Crystal & Space group & Case & Method & Surface energy [J/m2] \\
\hline
OsTa$_3$W & I4mm & (103) slab & r2SCAN meta-GGA & 3.3 \\